With r²SCAN, we obtain for HfTiRh6 (P4/mmm) (+1.2% biaxial strain in the (001) plane) a computed electronic band gap of 0.0 eV.

Calculations on triclinic C₁₃H₁₆Ru (P-1, No. 2) with r2SCAN0 yield a computed electronic band gap of 5.1 eV.

With r²SCAN, we obtain for Ag2Al (Pmmn) (-0.5% biaxial strain in the (001) plane) a computed electronic band gap of 0.0 eV.

Calculations on rhombohedral RbLaSe₂ (R-3m, No. 166) with rMGGAC yield a computed electronic band gap of 3.0 eV.

With GW (G0W0 from HSE06), we obtain for triclinic C₆H₁₄N₄O₄S₂ (P-1, No. 2) a computed electronic band gap of 6.1 eV.

Calculations on YPd5Al4 (P4/mmm) (on the lattice of ScPd5Al4) with HSE yield a computed electronic band gap of 0.0 eV.

With B1WC, we obtain for monoclinic sodium octafluorotantalate (C2/c, No. 15) (+2% biaxial strain in the (100) plane, other dimensions held) a computed electronic band gap of 6.7 eV.

With HSE, we obtain for trigonal Ta₄W₂Mo₃ (P-3m1, No. 164) a computed electronic band gap of 0.0 eV.

With HSE06+D3(BJ), we obtain for monoclinic C₂₆H₁₆O₂ (P2₁/c, No. 14) (+1% biaxial strain in the (010) plane) (remark: doubtful: the cell isn't fully relaxed) a computed electronic band gap of 2.6 eV.

With LDA (VWN), we obtain for δ-AuSn (P6₃/mmc, No. 194) (-1% biaxial strain in the (0001) plane) a computed electronic band gap of 0.0 eV. In the lab, unstrained AuSn (B8_1, P63/mmc) shows a band gap of 0 eV (a metal, no gap).

With HSE03, we obtain for In5SbS9 (P31m) a computed electronic band gap of 1.2 eV.

With B1WC, we obtain for monoclinic LiTlBr₂Cl₂ (Cm, No. 8) a computed electronic band gap of 2.6 eV.

Calculations on monoclinic Cs₂PbZn₂S₄ (C2/m, No. 12) (+0.8% biaxial strain in the (001) plane) with DFT-LDA yield a computed electronic band gap of 1.4 eV.

Calculations on tetragonal Hf₃FeIr₂ (P4/mmm, No. 123) with PBEsol+DMFT yield a computed electronic band gap of 0.0 eV.

Calculations on chalcopyrite zinc germanium arsenide (at 0.5 GPa) with GGA-PBEsol yield a computed electronic band gap of 0.2 eV. In the lab, ZnGeAs2 (chalcopyrite, I-42d) at ambient pressure shows a band gap of 1.15 eV (300 K).

Calculations on tetragonal BaSrMnZn₂As₂O₂ (I4mm, No. 107) (+1% biaxial strain in the (001) plane, other dimensions held) with HSE yield a computed electronic band gap of 0.0 eV.